Simulation summary

Calculations on the reaction SiH2Cl* → SiHCl* + H* (decomposition of an adsorbed fragment; the group's H moves to a surface Si atom that is two bonds from its site) at the two atoms of one dimer (Si-SiH2Cl and Si-Cl) on otherwise clean Si(001)-2×1, strained by +1.5% in its plane (2.44 nm² cell) with HSE06-D3(BJ)//r2SCAN+rVV10 (remark: r2SCAN+rVV10 missed its lab check on barriers; a bare dimer is flat rather than buckled in some state; a ligand bridges two atoms, which the equation doesn't show; a spin crossing wasn't calculated; a state may be no true minimum; its electronic state is in doubt; on this stretched face a flat dimer may be lower; the reference surface relaxed to a lower form) yield a reverse barrier of 0.84 eV.
Calculations on the etch step *TiF2 + HF(g) → *TiF2-F + H (on 1 F) (HF splitting its H-F bond; once the site has reacted with 2 HF) on bare anatase TiO2(001) (surface area of 1.28 nm² per cell) with RPBE//r2SCAN+rVV10 (remark: not checked against measurements; a barrierless path may exist; a higher saddle may lie on the way; a lower path may exist; other bonds change too; the product isn't quite the equation's; the saddle may be that of another motion; the surface is metastable, as it has a lower form) yield a reverse barrier of 0.80 eV.
With HISS, we obtain for a Si dangling bond (backed by two Si and one O) near the interface of HfSiO4 on Si(001) (0.7 Å into the Si from interface 1, the upper (001) face of Si against HfSiO4, total charge +1, reaction: Si-H + H in a bond of the channel → bare Si + H2) (remark: one path at one site in one model; the same calculation in HSE06 missed its lab check) a reverse barrier of 0.76 eV.
Calculations on the etch step (*N)2(*NH)Si(NH2) + HF(g) + HF(g) → (*N)(*NH)SiF(NH2) + *NH + HF(g) (HF breaking the Si-N back bond (to *N), with a second HF as the proton's relay) on NH2/NH-terminated β-Si3N4(0001) (6.0 and 6.0 nm⁻², respectively) (surface area of 1.50 nm² per cell) with ωB97M-V//r2SCAN+rVV10 with a CCSD(T) cluster correction (remark: r2SCAN+rVV10 missed its lab check on barriers; a higher saddle may lie on the way; the saddle covers only a later part of the step; the saddle covers only part of the step) yield a reverse barrier (from an intermediate) of 0.20 eV.